Calculated properties

ordered AlP₀.₄As₀.₄Sb₀.₂ (Imm2, No. 44) (at 6 GPa) was studied in DFT-PBEsol, where its volume equals 21.5 Å³ per atom. Within WC, Cs2Li3I5 (C2/m) (remark: doubtful: it includes the strain energy of another functional's geometry) is found to have a formation energy of -1.51 eV per atom. Within r2SCAN+D3(BJ)-ATM, Zr₂BiNaO₆ (R3, No. 146) is found to have a lowest optical phonon at the zone centre (negative if imaginary) of 110.7 cm⁻¹, a mean electronic relative permittivity of 4.788, a long-wavelength refractive index (mean over directions) of 2.188 and a birefringence (extraordinary less ordinary index) of -0.097. Within HSE12s+SOC, CuMo (P2₁/m, No. 11) (on the lattice of MoAg) is found to have a calculated band gap of 0.00 eV. AuSr₂As (Fm-3m, No. 225) was studied in PBEsol on HSE06 bands + SOC, where its electron mobility at 300 K (mean over directions) equals 350.6 cm²/(V s) and its hole mobility at 300 K (mean over directions) equals 321.2 cm²/(V s). MoNi3 (Pm-3n) was studied in DFT-PBEsol (remark: without LO-TO splitting), where its highest zone-center phonon equals 414 cm⁻¹. FeScO₃ (Amm2, No. 38) was studied in hybrid DFT (HSE06) (remark: not the ground state), where its calculated band gap equals 2.65 eV. Within DFT-PBEsol, ordered In₀.₅Ga₀.₅As₀.₇₅Sb₀.₂₅ (P3m1, No. 156) (+1.6% uniaxial strain along [1-100], other dimensions held) is found to have a calculated band gap of 0.00 eV. Within DFT (r2SCAN), Y2AlGaO4S2 (I4mm) is found to have a volume of 15.0 Å³ per atom. FeSi2 (P4/mmm) was studied in DFT-PBEsol, where its density of states within about 0.4 eV of the Fermi level equals 0.404 states/eV per atom. Within HSEsol, Nb2Ga3Pd3 (C222) is found to have a density of states within about 0.4 eV of the Fermi level of 0.553 states/eV per atom and a highest zone-centre vibration of the computed cell of 246.3 cm⁻¹. magnesium sulfate (MgSO₄) (I-4, No. 82) (-0.5% uniaxial strain along [001]) was studied in DFT-PBEsol, where its calculated band gap equals 5.67 eV.